Simulation summary

With harmonic transition-state theory on r2SCAN+rVV10//rev-vdW-DF2, we obtain for loss of one F atom from adsorbed CF₃CCHC(CF₃)O to the surface, forming CF₃CCHC(CF₂)O* and F*, on Al-terminated CuAl₂(001) (θ phase) (remark: the same calculation in rev-vdW-DF2 missed its lab check on barriers) a log10 of the backward rate constant in s⁻¹ (300 °C, per site at unit coverages) of -7.9.
With harmonic transition-state theory on rev-vdW-DF2, we obtain for the reaction TiBr4* + AlH2* → AlH2Br* + TiBr3* on Al-terminated γ-TiAl(110) (remark: this method missed its lab check on barriers; a bond is so stretched that an adsorbate may be little more than its pieces) a log10 of the backward rate constant in s⁻¹ (300 °C, per site at unit coverages) of 8.8.